r2SCAN+rVV10 gives the (010) Pb₂Ba₃S₇ surface (P2₁/c) a surface formation energy of 0.4 J/m2.
r2SCAN gives the (21̄1̄3) CoMn₃Si₄ surface (R3) a surface formation energy of 1.9 J/m2.
r2SCAN gives the (011̄2) ScInB₂O₆ surface (R3̄) a surface formation energy of 1.1 J/m2.
r2SCAN gives the (101̄4) surface plane of MgGeO₃ (magnesium metagermanate) (R3c) (remark: may be polar) a surface formation energy of 1.6 J/m2.
r2SCAN gives the (210) Cd₂Ge₂AsP₃ surface (C2) a surface formation energy of 0.7 J/m2.
r2SCAN+rVV10 predicts that the (100) sulvanite-type copper vanadium telluride surface (remark: may be polar) has a surface formation energy of 0.7 J/m2.
r2SCAN gives the (103) PtCaGe₂ surface (Immm) a surface formation energy of 0.9 J/m2.
r2SCAN+rVV10 gives the (213̄4) SnPbTeSe surface (R3m) a surface formation energy of 0.4 J/m2.
r2SCAN predicts that the (100) Cu₄MgNd surface (F4̄3m) has a surface formation energy of 1.3 J/m2.
r2SCAN predicts that the (105) In₄Cu₃Sr₈N₅ surface (Immm) has a surface formation energy of 0.7 J/m2.
r2SCAN predicts that the (210) Ga₁₆Ir₇Zr₆ surface (Fm3̄m) has a surface formation energy of 1.6 J/m2.
r2SCAN+rVV10 predicts that the (100) surface of MgCd2Te2S (Cmc21) has a surface formation energy of 0.4 J/m2.